r²SCAN run on Sn on Zn's site with added H near the interface of amorphous Al2O3 on ZnO(11-20), 2.3 Å into the ZnO from interface 1 (remark: one site in one model; shallow levels aren't counted) finished: sole stable charge state within the ZnO band gap = 3 e